SrIr2B2 [Fddd] by r2SCAN => rms displacement u_rms of Sr along [100] at T = 298 K 0.078 Å, rms vibrational amplitude of Sr in the b direction at 298 K 0.072 Å, rms vibrational amplitude of strontium in the c direction at 298 K 0.095 Å, rms displacement u_rms of Ir along [100] at T = 298 K 0.060 Å, rms vibrational amplitude of Ir in the b direction at 298 K 0.056 Å, rms vibrational amplitude of iridium in the c direction at 298 K 0.058 Å
Cs3(HSeO4)(SeO4) [P21/m] by r2SCAN => rms displacement u_rms of Se along [100] at T = 298 K 0.130 Å, rms vibrational amplitude of Se in the b direction at 298 K 0.130 Å, rms vibrational amplitude of selenium in the c direction at 298 K 0.129 Å, rms displacement u_rms of O along [100] at T = 298 K 0.168 Å, rms vibrational amplitude of O in the b direction at 298 K 0.172 Å, rms vibrational amplitude of oxygen in the c direction at 298 K 0.169 Å
Pd2Zn [Pnma] by r2SCAN => rms displacement u_rms of Pd along [100] at T = 298 K 0.081 Å, rms vibrational amplitude of Pd in the b direction at 298 K 0.080 Å, rms vibrational amplitude of palladium in the c direction at 298 K 0.080 Å, rms displacement u_rms of Zn along [100] at T = 298 K 0.097 Å, rms vibrational amplitude of Zn in the b direction at 298 K 0.082 Å, rms vibrational amplitude of zinc in the c direction at 298 K 0.084 Å
LiOsF6 [R-3] by r2SCAN => rms vibrational amplitude of lithium in the c direction at 298 K 0.137 Å, Li RMS displacement ⊥ c at 298 K 0.145 Å, rms vibrational amplitude of osmium in the c direction at 298 K 0.098 Å, Os RMS displacement ⊥ c at 298 K 0.109 Å, rms vibrational amplitude of fluorine in the c direction at 298 K 0.136 Å, F RMS displacement ⊥ c at 298 K 0.141 Å
Ba3Sc2O5Te [P4/mmm] by r2SCAN => rms vibrational amplitude of barium in the c direction at 298 K 0.095 Å, Ba RMS displacement ⊥ c at 298 K 0.086 Å, rms vibrational amplitude of scandium in the c direction at 298 K 0.074 Å, Sc RMS displacement ⊥ c at 298 K 0.069 Å, rms vibrational amplitude of oxygen in the c direction at 298 K 0.107 Å, O RMS displacement ⊥ c at 298 K 0.091 Å
MgPt(BO3)2 [R-3] by r2SCAN => rms vibrational amplitude of magnesium in the c direction at 298 K 0.071 Å, Mg RMS displacement ⊥ c at 298 K 0.069 Å, rms vibrational amplitude of platinum in the c direction at 298 K 0.054 Å, Pt RMS displacement ⊥ c at 298 K 0.045 Å, rms vibrational amplitude of boron in the c direction at 298 K 0.072 Å, B RMS displacement ⊥ c at 298 K 0.060 Å
PdPtTeO6 [P-31c] by r2SCAN => rms vibrational amplitude of palladium in the c direction at 298 K 0.069 Å, Pd RMS displacement ⊥ c at 298 K 0.064 Å, rms vibrational amplitude of platinum in the c direction at 298 K 0.064 Å, Pt RMS displacement ⊥ c at 298 K 0.049 Å, rms vibrational amplitude of tellurium in the c direction at 298 K 0.065 Å, Te RMS displacement ⊥ c at 298 K 0.051 Å
CoCN2 [P63/mmc] by r2SCAN => rms vibrational amplitude of cobalt in the c direction at 298 K 0.076 Å, Co RMS displacement ⊥ c at 298 K 0.083 Å, rms vibrational amplitude of carbon in the c direction at 298 K 0.071 Å, C RMS displacement ⊥ c at 298 K 0.085 Å, rms vibrational amplitude of nitrogen in the c direction at 298 K 0.073 Å, N RMS displacement ⊥ c at 298 K 0.099 Å
Cs4CdSb2Cl12 [R-3m] by r²SCAN+rVV10 => rms vibrational amplitude of cesium in the c direction at 298 K 0.182 Å, Cs RMS displacement ⊥ c at 298 K 0.185 Å, rms vibrational amplitude of cadmium in the c direction at 298 K 0.115 Å, Cd RMS displacement ⊥ c at 298 K 0.129 Å, rms vibrational amplitude of antimony in the c direction at 298 K 0.124 Å, Sb RMS displacement ⊥ c at 298 K 0.132 Å
Sc2Te3 [P21/m] by r²SCAN+rVV10 => rms displacement u_rms of Sc along [100] at T = 298 K 0.108 Å, rms vibrational amplitude of Sc in the b direction at 298 K 0.100 Å, rms vibrational amplitude of scandium in the c direction at 298 K 0.100 Å, rms displacement u_rms of Te along [100] at T = 298 K 0.097 Å, rms vibrational amplitude of Te in the b direction at 298 K 0.097 Å, rms vibrational amplitude of tellurium in the c direction at 298 K 0.102 Å
Ca2AlWO6 [P21/c] by r²SCAN+U => rms displacement u_rms of Ca along [100] at T = 298 K 0.078 Å, rms vibrational amplitude of Ca in the b direction at 298 K 0.084 Å, rms vibrational amplitude of calcium in the c direction at 298 K 0.078 Å, rms displacement u_rms of Al along [100] at T = 298 K 0.059 Å, rms vibrational amplitude of Al in the b direction at 298 K 0.062 Å, rms vibrational amplitude of aluminum in the c direction at 298 K 0.058 Å
K2Na(CO3)(HCO3)·2H2O [Pnma] by r²SCAN+rVV10 => rms displacement u_rms of K along [100] at T = 298 K 0.153 Å, rms vibrational amplitude of K in the b direction at 298 K 0.138 Å, rms vibrational amplitude of potassium in the c direction at 298 K 0.143 Å, rms displacement u_rms of Na along [100] at T = 298 K 0.143 Å, rms vibrational amplitude of Na in the b direction at 298 K 0.130 Å, rms vibrational amplitude of sodium in the c direction at 298 K 0.172 Å